Computed values

* β-Si3N4(0001) with 6.0 Si-H and 6.0 NH per nm², reaction Ru(dmbd)(CO)3 → Ru(dmbd)(CO)2* + CO (Ru(dmbd)(CO)3 = tricarbonyl(2,3-dimethylbutadiene)ruthenium), 1.50 nm² cell: rev-vdW-DF2//r2SCAN+rVV10 (remark: r2SCAN+rVV10 missed its lab check on barriers) activation energy from the adsorbed state 2.36 eV, ΔE‡ relative to the separated reactants 1.82 eV
* bare W(110) surface, reaction HfCl4 → HfCl3* + Cl* at a full inhibitor layer of aniline (bound by aniline → C6H6N* + ½ H2; 2.7 per nm²), 1.48 nm² cell: r2SCAN+rVV10 (remark: not checked against measurements) adsorbed-product state energy with respect to the isolated reactants -1.32 eV
* bare Ru(0001), bis(cyclopentadienyl)cobalt adsorbed on a full inhibitor layer of (dimethylamino)trimethylsilane (bound by SiMe3(NMe2) → SiC5H14N* + ½ H2; 1.9 per nm²), 1.57 nm² cell, gas at 10 Pa: transition-state theory on rev-vdW-DF2//r2SCAN+rVV10 (remark: not checked against measurements; with estimated vibrations) log10 of the equilibrium site occupancy (fraction of sites) by the intact molecule at 250 °C, neglecting reactions -7.9
* amorphous HfO2 surface with 6.7 F atoms per nm², reaction F* + HfCl4 → Cl* + HfFCl3, 1.19 nm² cell: ωB97M-V//r2SCAN+rVV10 (remark: r2SCAN+rVV10 missed its lab check on barriers; includes a rearrangement of the surface; one patch of a glass that a learned potential made; the saddle may be that of another motion; the slab has a lower form) activation energy from the adsorbed state 0.92 eV
* bare TiN(100) surface, reaction C6H4N3* + H2 → benzotriazole + H* at a full inhibitor layer of benzotriazole (bound by benzotriazole → C6H4N3* + ½ H2; 5.0 per nm²), 1.78 nm² cell, gas at 10 Pa: transition-state theory on optB88-vdW//r2SCAN+rVV10 (remark: r2SCAN+rVV10 missed its lab check on layers' densities and losses) Arrhenius activation energy referenced to the adsorbed state at 250 °C 0.49 eV, log10 of the first-order rate constant for reaction of the adsorbed species, in s⁻¹, at 250 °C 7.3, common logarithm of the rate coefficient for the reverse process (per second) at 250 °C 9.4, −k_B d ln k_des/d(1/T) of the gaseous product at 250 °C 1.88 eV, common logarithm of k_des in s⁻¹ for the volatile product at 250 °C 1.0, log10 of the reactive uptake coefficient at 250 °C -15.5
* bare Ta(110) surface, reaction Hf(NMe2)4 → C8H23HfN4* + H* (by C-H scission; Hf(NMe2)4 = tetrakis(dimethylamido)hafnium), 1.23 nm² cell: RPBE//r2SCAN+rVV10 (remark: r2SCAN+rVV10 missed its lab check on barriers) activation energy from the adsorbed state 0.50 eV, ΔE‡ relative to the separated reactants 0.39 eV
* bare cubic TaN(100), distorted, reaction [C6H6N]* + Ta(NMe2)5 → NMe2* + [C6H6N]Ta(NMe2)4* (Ta(NMe2)5 = pentakis(dimethylamido)tantalum) at a full inhibitor layer of aniline (bound by aniline → C6H6N* + ½ H2; 3.9 per nm²), 1.54 nm² cell, gas at 10 Pa: transition-state theory on optB88-vdW//r2SCAN+rVV10 (remark: not checked against measurements; from a constrained structure, not a true saddle; its electronic state is in doubt; the final products' energy is unknown; the ideal slab's distortion is peculiar to this cell; with estimated vibrations) common logarithm of the net per-site reaction rate in s⁻¹ at 150 °C, competition from other reactions ignored -87.2, common logarithm of the net per-site reaction rate in s⁻¹ at 250 °C, competition from other reactions ignored -71.6, common logarithm of the net per-site reaction rate in s⁻¹ at 350 °C, competition from other reactions ignored -61.0
* bare Cu(111) surface, reaction HfCl4 → HfCl4* (between the inhibitors) at a full inhibitor layer of p-toluidine (bound by toluidine → C7H8N* + ½ H2; 4.0 per nm²), less one molecule per cell,, 1.48 nm² cell: r2SCAN+rVV10 (remark: not checked against measurements; the inhibitors move aside, over an unknown barrier; the top may be a constrained point on the way into the layer) ΔE‡ relative to the separated reactants -0.08 eV, activation energy from the adsorbed state 0.47 eV
* amorphous SiO2 with 4.1 OH/nm², reaction O-H* + Mn(iPr-amd)2 → O-Mn(iPr-amd)* + HiPr-amd (Mn(iPr-amd)2 = bis(N,N'-diisopropylacetamidinato)manganese) at a full inhibitor layer of (dimethylamino)trimethylsilane (bound by SiMe3(NMe2) + H* → SiC3H9* + C2H7N; 2.8 per nm²), less one molecule per cell,, 1.45 nm² cell, gas at 10 Pa: transition-state theory on rev-vdW-DF2//r2SCAN+rVV10 (remark: not checked against measurements; crowded by its periodic images; one patch of a glass that a learned potential made; the slab has a lower form; with estimated vibrations) common logarithm of the net per-site reaction rate in s⁻¹ at 150 °C, competition from other reactions ignored -5.9, common logarithm of the net per-site reaction rate in s⁻¹ at 250 °C, competition from other reactions ignored -5.9, common logarithm of the net per-site reaction rate in s⁻¹ at 350 °C, competition from other reactions ignored -5.9
* Si(100)-2×1 fully covered by H–Si–Si–NH2 dimers with the same orientation along the row, MoO2Cl2 adsorbed on a full inhibitor layer of butanethiol (bound by BuSH + NH2* → C4H9S* + NH3; 3.4 per nm²), 1.18 nm² cell, gas at 10 Pa: transition-state theory on r2SCAN+rVV10 (remark: not checked against measurements; with estimated vibrations) log10 of the equilibrium site occupancy (fraction of sites) by the intact molecule at 400 °C, neglecting reactions -10.3
* pristine Cu(111) against a methylated amorphous SiO2 model of SiOCH bearing 2.8 Si-CH3 and 1.4 OH groups per nm², initial uptake of bis(N,N'-diisopropylacetamidinato)cobalt with no inhibitor, precursor at 10 Pa: transition-state theory on optB88-vdW//r2SCAN+rVV10 (no better than guessing on published processes) (remark: r2SCAN+rVV10 missed its lab check on sticking probabilities; first steps on ideal surfaces, not a film's selectivity; one patch of a glass that a learned potential made; the slab may have a lower form; this approach missed its lab check on selectivity; uptake on Cu(111) may be too high) log10 of the ratio of the uptake rate on Cu(111) to that on SiOCH at 150 °C 0.0, log10 of the ratio of the uptake rate on Cu(111) to that on SiOCH at 250 °C -0.1, log10 of the ratio of the uptake rate on Cu(111) to that on SiOCH at 350 °C -1.1
* OH-covered wurtzite CoO(0001) (5.7 bridging OH/nm²) as a model for the native oxide on Co, reaction [C2H5O]* + Hf(NMe2)4 → NMe2* + [C2H5O]Hf(NMe2)3 (Hf(NMe2)4 = tetrakis(dimethylamido)hafnium) at a full inhibitor layer of ethanol (bound by EtOH + OH* → C2H5O* + H2O; 5.7 per nm²), less one molecule per cell,, 1.40 nm² cell: HSE06-D3(BJ)//r2SCAN+rVV10 (remark: not checked against measurements; in the adsorbed product the ligand only bridges to the surface; other bonds change too) adsorbed-product state energy with respect to the isolated reactants -0.23 eV
* bare Mo(110), reaction C2H5O* → C2H4O + H* at a full inhibitor layer of ethanol (bound by EtOH → C2H5O* + ½ H2; 5.9 per nm²), 1.54 nm² cell: rev-vdW-DF2//r2SCAN+rVV10 (remark: r2SCAN+rVV10 missed its lab check on layers' densities and losses; the initial surface has a lower form) energy barrier to reaction 0.57 eV, energy change of reaction, with the products still adsorbed -0.14 eV, reaction energy with products at infinite separation 1.31 eV
* amorphous Al2O3 with 7.2 OH/nm², reaction O-H* + RuO4 → O-RuO3(OH)*, 1.11 nm² cell, gas at 10 Pa: transition-state theory on HSE06-D3(BJ)//r2SCAN+rVV10 (remark: r2SCAN+rVV10 missed its lab check on sticking probabilities; includes a surface proton's move; its electronic state is in doubt; one patch of a glass that a learned potential made; the slab has a lower form) Arrhenius activation energy referenced to the adsorbed state at 250 °C 1.78 eV, log10 of the first-order rate constant for reaction of the adsorbed species, in s⁻¹, at 250 °C -5.3, log10 of the site-normalised forward rate (s⁻¹) at 250 °C, reverse step neglected -9.4
* clean Ru(0001) compared with amorphous SiO2 with an OH density of 4.1 nm⁻², initial uptake of bis(cyclopentadienyl)nickel with no inhibitor, precursor at 10 Pa: transition-state theory on rev-vdW-DF2//r2SCAN+rVV10 (no better than guessing on published processes) (remark: this method missed its lab check on sticking probabilities; first steps on ideal surfaces, not a film's selectivity; one patch of a glass that a learned potential made; the slab has a lower form; this approach missed its lab check on selectivity; uptake on Ru(0001) may be too high) log10 of the ratio of the uptake rate on Ru(0001) to that on SiO2 at 150 °C 7.0, log10 of the ratio of the uptake rate on Ru(0001) to that on SiO2 at 250 °C 6.4, log10 of the ratio of the uptake rate on Ru(0001) to that on SiO2 at 350 °C 6.0
* disordered RuO2 layer on Ru(0001), with 3.8 OH per nm² (a model of ruthenium's native oxide), tetrakis(dimethylamido)molybdenum adsorbed, 1.57 nm² cell: rev-vdW-DF2//r2SCAN+rVV10 (remark: not checked against measurements; includes a change of the surface's moments; includes a rearrangement of the surface; its electronic state is in doubt; one patch of a glass that a learned potential made) molecular E_ads, negative for exothermic adsorption -3.18 eV
* rutile SnO2(110) terminated by 4.7 terminal and 4.7 bridging OH groups per nm², reaction O-[C3H9Si]* + Hf(NMe2)4 → O-Hf(NMe2)3* + [C3H9Si]NMe2 (Hf(NMe2)4 = tetrakis(dimethylamido)hafnium) at a full inhibitor layer of (dimethylamino)trimethylsilane (bound by SiMe3(NMe2) + H* → SiC3H9* + C2H7N; 2.3 per nm²), 1.29 nm² cell, gas at 10 Pa: transition-state theory on HSE06-D3(BJ)//r2SCAN+rVV10 (remark: not checked against measurements; a higher saddle may lie on the way; an unconfirmed saddle; its electronic state is in doubt; may be too low, as electrons probably enter the slab's coarsely sampled conduction band; other bonds change too; sensitive to the slab's thickness; the true top may be higher; with estimated vibrations) common logarithm of the rate coefficient for the reverse process (per second) at 250 °C -10.3
* amorphous MoO3 with an OH density of 4.1 nm⁻², as a model of native Mo oxide, Mo(C6H6)2 adsorbed, 1.46 nm² cell: r2SCAN+rVV10 (remark: one patch of a glass that a learned potential made) d(Mo_ads–O_surf), shortest 2.05 Å, largest Mo-C bond stretch on adsorption 5 %, net Bader charge of the adsorbed molecule 1.71 e
* amorphous Ta2O5 with 4.7 OH per nm², carrying the product of O-H* + MoOF4 → O-MoOF3* + HF, reaction MoOF3* + H2 → MoHF3(OH)*, 1.27 nm² cell, gas at 10 Pa: transition-state theory on HSE06-D3(BJ)//r2SCAN+rVV10 (remark: not checked against measurements; one patch of a glass that a learned potential made; the precursor's own reaction is doubtful; the product can fall back, so it assumes a further step that takes 1 s; the slab has a lower form; with estimated vibrations) common logarithm of the net per-site reaction rate in s⁻¹ at 150 °C, competition from other reactions ignored -25.1, common logarithm of the net per-site reaction rate in s⁻¹ at 250 °C, competition from other reactions ignored -21.5, common logarithm of the net per-site reaction rate in s⁻¹ at 350 °C, competition from other reactions ignored -19.7, common logarithm of the net per-site reaction rate in s⁻¹ at 450 °C, competition from other reactions ignored -18.4
* hydroxyl-covered hexagonal La2O3(0001) (OH coverage 10.0 nm⁻²), reaction O-H* + Ru(EtCp)2 → O-Ru(EtCp)* + EtCpH (Ru(EtCp)2 = bis(ethylcyclopentadienyl)ruthenium), 1.20 nm² cell: HSE06-D3(BJ)//r2SCAN+rVV10 (remark: not checked against measurements; the slab has a lower form; the surface has many forms, and lower ones may exist) adsorbed-product state energy with respect to the isolated reactants 0.91 eV, energy of the separated products relative to the separated reactants 1.68 eV, energy cost of desorbing the volatile by-product 0.76 eV
* bare Pt(111) surface, tris(acetylacetonato)ruthenium adsorbed, 1.67 nm² cell, gas at 10 Pa: transition-state theory on optB88-vdW//r2SCAN+rVV10 (remark: not checked against measurements; its electronic state is in doubt; the adsorbed molecule has a nearly broken bond) log10 of the equilibrium site occupancy (fraction of sites) by the intact molecule at 250 °C, neglecting reactions 0.0
* amorphous WO3 with 4.1 OH per nm² (a model of tungsten's native oxide), carrying the product of O-H* + MoCp2H2 → O-MoH2(C5H5)* + CpH, reaction MoH2(C5H5)* + H2 → MoH3(C5H5)* + H* (with that H on an atom that held the fragment), 1.46 nm² cell, gas at 10 Pa: transition-state theory on rev-vdW-DF2//r2SCAN+rVV10 (remark: not checked against measurements; a higher saddle may lie on the way; an unconfirmed saddle; one patch of a glass that a learned potential made) Arrhenius activation energy referenced to the adsorbed state at 250 °C 0.85 eV, log10 of the first-order rate constant for reaction of the adsorbed species, in s⁻¹, at 250 °C 2.5, log10 of the site-normalised forward rate (s⁻¹) at 250 °C, reverse step neglected -5.7
* bare Ir(111), tetrakis(dimethylamido)hafnium adsorbed on a full inhibitor layer of aniline (bound by aniline → aniline*; 1.3 per nm²), 1.59 nm² cell: rev-vdW-DF2//r2SCAN+rVV10 (remark: not checked against measurements) molecular E_ads, negative for exothermic adsorption -1.08 eV
* Si0.5Ge0.5(100)-(2×1):Cl (1 Cl per dimer atom), reaction Cl* + SiH3Cl → H* + SiH2Cl2, 1.22 nm² cell: ωB97M-V//r2SCAN+rVV10 with a CCSD(T) cluster correction (remark: not checked against measurements; one random arrangement of the alloy) adsorbed-product state energy with respect to the isolated reactants -0.28 eV, energy of the separated products relative to the separated reactants -0.12 eV, energy cost of desorbing the volatile by-product 0.16 eV
* bare Co(0001) surface, reaction CoCp(CO)2 → Co(C5H5)(CO)* + CO* (CoCp(CO)2 = dicarbonyl(cyclopentadienyl)cobalt) at a full inhibitor layer of acetylacetone (enol) (bound by Hacac → C5H7O2* + ½ H2; 2.7 per nm²), less one molecule per cell,, 1.47 nm² cell, gas at 10 Pa: transition-state theory on optB88-vdW//r2SCAN+rVV10 (remark: not checked against measurements; a structure isn't fully relaxed; from a constrained structure, not a true saddle; the product can fall back, so it assumes a further step that takes 1 s; with estimated vibrations) common logarithm of the net per-site reaction rate in s⁻¹ at 150 °C, competition from other reactions ignored -2.6, common logarithm of the net per-site reaction rate in s⁻¹ at 250 °C, competition from other reactions ignored -2.1, common logarithm of the net per-site reaction rate in s⁻¹ at 350 °C, competition from other reactions ignored -1.7
* Ge(100)-(2×1) with H-Ge-Ge-H surface dimers (one H per dimer atom), reaction MoCl5 → MoCl4* + Cl*, 1.28 nm² cell, gas at 10 Pa: transition-state theory on optB88-vdW//r2SCAN+rVV10 (remark: r2SCAN+rVV10 missed its lab check on sticking probabilities; a lower path may exist; an electron probably moves on adsorption; the product can fall back, so it assumes a further step that takes 1 s; with estimated vibrations) common logarithm of the net per-site reaction rate in s⁻¹ at 150 °C, competition from other reactions ignored -1.0, common logarithm of the net per-site reaction rate in s⁻¹ at 250 °C, competition from other reactions ignored -2.6, common logarithm of the net per-site reaction rate in s⁻¹ at 350 °C, competition from other reactions ignored -4.3, common logarithm of the net per-site reaction rate in s⁻¹ at 450 °C, competition from other reactions ignored -5.5
* bare Rh(111), reaction [C4H9S]* + Hf(NMe2)4 → NMe2* + [C4H9S]Hf(NMe2)3 (Hf(NMe2)4 = tetrakis(dimethylamido)hafnium) at a full inhibitor layer of butanethiol (bound by BuSH → C4H9S* + ½ H2; 7.0 per nm²), less one molecule per cell,, 0.99 nm² cell: r2SCAN+rVV10 (remark: not checked against measurements; a surface atom is drawn up, over an unknown barrier; an inhibitor lifts off the surface, over an unknown barrier; from a constrained structure, not a true saddle; r2SCAN+rVV10's magnetism here may be an artefact; the reference layer relaxed to a lower form) ΔE‡ relative to the separated reactants 3.18 eV, activation energy from the adsorbed state 3.82 eV